Calculated properties

gaseous SbH2Et, name: ethyldihydridoantimony / G0W0@ωB97X-D3(BJ)//ωB97X-D3(BJ) (remark: not checked against measurements) / BE of occupied level 8 (levels counted from the highest, degeneracies grouped): 17.8 eV / BE of occupied level 9 (levels counted from the highest, degeneracies grouped): 20.5 eV / BE of occupied level 10 (levels counted from the highest, degeneracies grouped): 24.3 eV
bond scission HCOOH(a) → CHOH(a) + O(a) on Mo(321) with an ethylbenzene adlayer of 1.2 molecules/nm², 1.67 nm² cell, PhEt: ethylbenzene / r2SCAN+rVV10//rev-vdW-DF2 (remark: the same calculation in rev-vdW-DF2 missed its lab check on clean surfaces' barriers; any barrier to entering the layer is left out) / apparent activation energy relative to the gas-phase reactant: -1.61 eV
protolytic cleavage of a ligand from Al(CH₃)₂Cl by (CH₃)₃CNH₂ yielding Al((CH₃)₃CNH)(CH₃)Cl and CH₄ in the gas phase / ωB97X-D3(BJ) / first reactant's reacting Al–C bond length: 1.94 Å / Mayer bond order (MBO) of the reactive Al–C bond in the first reactant: 1.10 / first reactant's Hirshfeld charge on aluminum: 0.58 e / d(H–N) of the reacting bond in the second reactant: 1.02 Å / MBO of the reacting H–N bond in reactant 2: 0.99
amorphous multicomponent oxide with In, Ga and Zn cations in a mole ratio of 1:3:6, In atom (bonded to 5 O; 3.01 Å from the defect) at an O vacancy (charge 0; the missing O was bonded to 3 In and 1 Zn; nearest metals In at 2.0 Å, Zn at 2.4 Å, In at 2.5 Å, In at 2.5 Å and In at 3.0 Å) / HSE06 on r2SCAN geometries (remark: such values missed their lab check, which had only other elements; a learned potential made the glass; it may ionize in a larger cell) / ¹¹⁵In quadrupole coupling C_Q (eQV_zz/h): -194 MHz
Si(111), with one OH on each top Si atom, reaction O-H* + SiH3(NiPr2) → O-SiH3* + HNiPr2 (first ligand exchange), simulation cell of area 1.15 nm² / HSE06-D3(BJ)//r2SCAN+rVV10 with a ωB97M-V cluster correction (remark: r2SCAN+rVV10 missed its lab check on barriers) / reaction barrier with respect to the adsorbed initial state: 0.39 eV / E_TS relative to the separated reactants: -0.19 eV / reverse activation barrier E_a,r with respect to the adsorbed products: 0.95 eV / overall activation energy (maximum energy increase from any state to any later state, including desorption): 0.39 eV
amorphous multicomponent oxide with In, Ga and Zn cations in a mole ratio of 2:1:3, O atom (bonded to 2 In, 1 Ga and 1 Zn; 2.44 Å from the defect) at interstitial H (charge -1; as H on metal; nearest metals Zn at 1.9 Å, In at 1.9 Å, Zn at 2.1 Å, Zn at 2.2 Å and In at 3.4 Å) / HSE06 on r2SCAN geometries (remark: such values missed their lab check; a learned potential made the glass; usually not the lowest form at this charge; includes a lasting rearrangement of the glass) / ¹⁷O NMR quadrupolar coupling parameter C_Q: -3.42 MHz
reaction W((CH3)3CN)2(N(CH3)2)2(g) + 2 (CH3)2NNH2(g) → W(s) + 4 HN(CH3)2(g) + 3 CH3NCH2(g) + CH3CN(g) / ωB97M(2) with measured sublimation enthalpies (remark: the same calculation in ωB97M-V missed its lab check) / reaction enthalpy at 298 K: 3.27 eV
gas-phase ligand exchange between NiCl₂ and Ga(CH₃)₃ to form Ni(CH₃)Cl and Ga(CH₃)₂Cl / CCSD(T)//ωB97X-D3(BJ) (remark: not checked against measurements) / enthalpy of reaction at 298 K: 10.7 kJ mol⁻¹
isolated zinc adatom on an unsupported 2H-WS₂ monolayer / r2SCAN+rVV10 + spin-orbit coupling (remark: such values missed their lab check) / (0/+) donor level above the valence band: -0.14 eV / donor ionization energy (0/+): 1.86 eV / CTL (+1/0) w.r.t. vacuum: -5.87 eV
C2H6 adsorbed on Al/Cu-terminated θ-CuAl2(101) / rev-vdW-DF2 / ZPE change on adsorption: 0.01 eV / net QTAIM charge on the adsorbate: -0.05 e / adsorption-induced work function shift Δφ for a surface area of 1.41 nm² per adsorbate: -0.07 eV / harmonic ν_max of the adsorbate: 3008 cm^-1
H adatom on Cp-covered Rh(211) (1.7 Cp nm⁻²), A = 1.78 nm² / RPBE//rev-vdW-DF2 (remark: the same calculation in rev-vdW-DF2 missed its lab check on clean surfaces; the search may have missed a lower arrangement of the layer) / formation energy E_f with respect to gaseous H₂: -0.46 eV
t-HfO₂, Ni on the Hf site (NiHf), μ_i = μ_i(pure element) for every species / hybrid DFT (HSE06) (remark: a hybrid suits this metal reservoir poorly; not checked against measurements) / defect formation energy at the valence band maximum (q = -2): 13.38 eV / defect formation energy at the valence band maximum (q = -3): 18.24 eV / defect formation energy at the valence band maximum (q = -4): 23.85 eV
amorphous multicomponent oxide with In, Ga and Zn cations in a mole ratio of 1:3:2, In atom (bonded to 5 O; 2.51 Å from the defect) at an O vacancy (charge +2; the missing O was bonded to 1 In and 2 Ga; nearest metals Ga at 2.4 Å, In at 2.5 Å, Ga at 2.5 Å, Zn at 2.9 Å and Zn at 3.3 Å) / LAK on r2SCAN geometries (remark: such values missed their lab check, which had only other elements; a learned potential made the glass) / ¹¹⁵In quadrupole coupling C_Q (eQV_zz/h): 260 MHz
β-Si3N4(0001) with 6.0 NH2 and 6.0 NH per nm², etch step (*N)2(*NH)Hf(NH2) + HF(g) → (*N)2(*NH)HfF + NH3(g) (HF replacing NH2; Hf in place of the reacting Si atom; the site also has a dative bond to *NH), 1.50 nm² cell / HSE06-D3(BJ)//r2SCAN+rVV10 (remark: r2SCAN+rVV10 missed its lab check on barriers; a higher saddle may lie on the way; the saddle covers only a later part of the step; the saddle covers only part of the step; the saddle may be that of another motion) / reverse activation barrier with respect to the adsorbed final state: 0.24 eV
rutile SnO2 (space group P42/mnm), In on Sn's site next to Sb on Sn's site, charge +1, spin 1/2, about Cs symmetry, nucleus: Sn with 6 O at 2.05 to 2.08 Å, 4.77 Å from the atom with the most spin, mean of 2 alike / hybrid DFT (HSE06) (remark: the isotropic part lacks core polarization) / A(¹¹⁹Sn) principal value (smallest in magnitude): 15.2 MHz / principal ¹¹⁹Sn hyperfine coupling constant of intermediate magnitude: 17.7 MHz / principal ¹¹⁹Sn hyperfine coupling constant of largest magnitude: 17.8 MHz
first transition state in the aqueous oxidation of the Si-C bond of Si(OH)F2-CH2SiH3 (a cluster model of SiC or SiCO) by H2O2, 3 further explicit waters, etchant at 1 mol/L, multistep oxidation; at this point: Si-O forms and H transfer / B3LYP-D4/C-PCM / d(Si–C) for the bond to the leaving group: 1.863 Å / magnitude of the imaginary vibrational frequency: 322 cm^-1 / forming Si–O bond distance: 1.899 Å / bond angle between the attacking and departing groups: 88 °
alpha-Al₂O₃ (space group No. 167), Ga on the Al site next to the Al vacancy (GaAl–VAl), charge -2, spin 1/2, about C1 symmetry, nucleus: Al with 6 O at 1.83 to 2.00 Å, 2.0 Å from the atom with the most spin / hybrid DFT (HSE06) / quadrupole coupling constant C_Q(²⁷Al): 5.06 MHz / EFG asymmetry parameter η: 0.44 / N↑ − N↓ in the atom's Voronoi cell: -0.005 electrons / l = 0 projected spin population in the atom's PAW sphere: -0.001 electrons / integrated p spin density inside the atomic PAW sphere: -0.003 electrons / d-orbital spin population in the atom's PAW sphere: -0.002 electrons
MoN (space group No. 62), Y on the Mo site (YMo) / DFT (r2SCAN) (remark: not checked against measurements; the perfect host can distort, which makes this less sure) / Y impurity formation energy, referenced to bulk Y and bulk Mo: -0.86 eV
SiH₂I₂* dissociation to SiH₂I* + I* on the Si-terminated (011) surface of MnP-type RhSi, axes ordered b < a < c, with a precoverage of 12.6 Si per nm², A = 1.58 nm² / harmonic transition-state theory on optB88-vdW//rev-vdW-DF2 (remark: the same calculation in rev-vdW-DF2 missed its lab check on clean surfaces' barriers; the search may have missed a lower arrangement of the layer) / log10(k_f/s⁻¹) at 200 °C: 9.3 / log10(k_f/s⁻¹) at 300 °C: 9.8 / log10(k_f/s⁻¹) at 400 °C: 10.2 / log₁₀(k_−1/s⁻¹), reverse step, per site with θ = 1 for each reacting adsorbate, T = 300 °C: 1.3 / log10 of the reactive uptake coefficient per gas-surface collision at T = 300 °C: -0.8
Ni (space group Fm-3m), free-standing 2.2 nm thick (111) film, 11 atomic layers, 300 K, current along [10-1], by projection on atomic spheres / DFT (PBEsol) / G_layer/G_total (ballistic, layer 1 from the top): 9.6 % / G_layer/G_total (ballistic, layer 2 from the top): 8.8 % / G_layer/G_total (ballistic, layer 3 from the top): 8.5 % / G_layer/G_total (ballistic, layer 4 from the top): 9.1 % / G_layer/G_total (ballistic, layer 5 from the top): 9.4 % / G_layer/G_total (ballistic, layer 6 from the top): 9.2 %
rock-salt MgO, Ga on the Mg site (GaMg), q = +1 / r2SCAN + T-matrix (remark: not checked against measurements; the defect's scattering is probably a little low; a charged defect's resonance can depend on the cell's size) / ν_res, lowest resonant scattering frequency of phonons, sharp or broad, from phase shifts: 6.2 THz
Ce-doped InGaZnO₄ (R3m, 6.25% of Ga sites, 7.7×10²⁰ cm⁻³), crystal with separate Ga and Zn layers, neutral dopants in a periodic supercell, undoped r2SCAN lattice parameters, without SOC / DFT (r2SCAN) (remark: not checked against measurements; its carriers are neither clearly free nor bound) / mean energy of the lowest majority-spin Ce f level in the conduction band (above the valence band edge): 2.31 eV / bottom of the lowest majority-spin Ce f level in the conduction band (above the valence band edge): 2.23 eV / top of the lowest majority-spin Ce f level in the conduction band (above the valence band edge): 2.34 eV / filling of the lowest majority-spin Ce f level in the conduction band: 82 % / share on Ce of the lowest majority-spin Ce f level in the conduction band: 83 %
the gas-phase ligand exchange SiH2I2 + SiF4 → SiHFI2 + SiHF3 / ωB97M-V//ωB97X-D3(BJ) / Eckart transmission coefficient for the highest-energy transition state at 100 °C: 1 / Eckart transmission coefficient for the highest-energy transition state at 200 °C: 1 / Eckart transmission coefficient for the highest-energy transition state at 300 °C: 1 / Eckart transmission coefficient for the highest-energy transition state at 400 °C: 1
hydrated HF₂⁻ cleaving the Ge-Ge bond of Ge(OGeH₃)(GeH₃)₂-GeH₃, a cluster model of Ge under its native oxide, 1 M etchant, +3 explicit H2O, direct reaction, no adduct formed / ωB97M-V/SMD//B3LYP-D4 (remark: this method missed its lab check; ωB97M-V's barriers for Ge and SiGe are far above those from measured etch rates) / effective activation Gibbs energy at 25 °C (maximum rise above the lowest preceding minimum, reactants included): 122.7 kJ mol⁻¹ / lg(k/s⁻¹) per bond from Eyring theory at 25 °C and c(etchant) = 1 mol/L: -8.7 / dilute-limit log k at 25 °C (k = second-order Eyring rate constant per bond in M⁻¹ s⁻¹): -8.7
amorphous InGaZnO4 with 6.9 OH per nm², band of the bend of OH bonded to In and Zn (mixed with the Ga-O stretch of O bonded to Ga and Si; the lower in wavenumber of 2 such; one mode per cell) at the reacting site after the step O-H* + O-SiH2(NEt2)* → (O)2SiH2* + HNEt2 (earlier: SiH2(NEt2)2 binds at O-H and loses NEt2 as HNEt2), 1.2 nm² cell / r2SCAN+rVV10 (remark: not checked against measurements; one small patch, and a learned potential made the glass; the product may have lower forms; less sure, as it couples to atoms that were held) / integrated IR absorption intensity per cell, polarised along the surface normal: 18 km/mol
a-HfO₂-coated a-InGa₃Zn₂O₈, added C atom (bonded to 3 O at 1.23 to 1.32 Å; 1.7 Å into the amorphous InGa3Zn2O8 from the interface) at C on O's site with added H (charge +7; 2.9 Å into the amorphous InGa3Zn2O8 from the interface) in a stack / hybrid DFT (HSE06) (remark: one small model of the interface; includes a wider rearrangement of the stack; an unsure alignment; atoms move off their sites) / ground-state IAO charge of C: 0.78 e
reaction 5 MoCl5(g) + 37 SiHCl3(g) → Mo5Si3(s) + 34 SiCl4(g) + 37/2 H2(g) / ωB97M(2) with measured sublimation enthalpies and rev-vdW-DF2's formation energy of the solid (remark: the same calculation in ωB97M-V missed its lab check) / reaction enthalpy at 298 K: -25.17 eV
ordered Hf₀.₅Zr₀.₅O₂ (space group No. 7), Al on the Zr site next to Y on the Zr site (AlZr–YZr), polar orthorhombic phase, Hf and Zr in alternate (001) planes, charge -1, spin 1/2, about C1 symmetry, nucleus: Zr with 7 O at 2.06 to 2.25 Å, 3.6 Å from the atom with the most spin / DD-PBE0 on HSE06 geometries (remark: this charge is never the stable one) / C_Q(⁹¹Zr): -16.5 MHz / N↑ − N↓ in the atom's Voronoi cell: -0.001 electrons
amorphous multicomponent oxide with In, Ga and Zn cations in a mole ratio of 2:3:1, Ga atom (bonded to 4 O; to 5 O without the defect; 3.82 Å from the defect) at an O vacancy (charge 0; the missing O was bonded to 1 In, 1 Ga and 2 Zn; nearest metals Ga at 1.3 Å, Zn at 1.8 Å, Zn at 1.9 Å, In at 2.4 Å and In at 3.3 Å) / DFT (r2SCAN) (remark: such values missed their lab check; a learned potential made the glass) / C_Q(⁷¹Ga): -5.2 MHz / EFG asymmetry parameter η: 0.57
second TS in the oxidation of the Ga-P linkage of the Ga(OH)₂(H₂O)-PH₂ GaP cluster by Cl₂ in aqueous solution, 3 further explicit waters, etchant at 1 mol/L, multistep oxidation; at this point: Ga-P breaks / ωB97M-V/SMD//B3LYP-D4 / Ga-P Wiberg bond order (bond to the leaving group): 0.10 / partial charge on the central Ga from IAO population analysis: 1.32 e / intrinsic atomic orbital (IAO) charge of the departing phosphorus: 0.35 e
Si₂H₆ adsorbate on the Si termination of NbSi₂(10-12) with an existing CH₃ adlayer (7.8 CH₃ nm⁻²), A = 1.53 nm² / optB88-vdW//rev-vdW-DF2 (remark: the same calculation in rev-vdW-DF2 missed its lab check on clean surfaces; the surface itself rearranges; an adsorbed state may be short-lived; it may split as it lands; may include a further rebuilding of the surface) / E_ads (negative if bound): -0.43 eV
clean anatase TiO₂(101) surface, ordered monolayer of the thiol C11H25NS (R-SH → RS* + H*, R = 11-aminoundecyl, H* on a surface anion), surface density 2.58 molecules per nm², 1 in each cell / r2SCAN+rVV10 on rev-vdW-DF2 geometries (remark: not checked against measurements; protons moved, so the layer isn't quite the equation's product) / per-molecule reaction energy ΔE_r (from the uncoated surface and gaseous reactant, ΔE_r < 0 favorable): -1.83 eV